Computed values

Crystal & Symmetry & Functional & Magnetic moment increase Δμ/μ under 1% tensile volumetric strain [%] \\
\hline
Fe$_{9}$Co$_{4}$ & I4/m, #87 & r²SCAN & 0.44 \\
Co6RhPt & Fm-3m & r²SCAN & 0.38 \\
Fe$_{5}$Pt$_{2}$ & R$\bar{3}$m, #166 & r²SCAN & 0.39 \\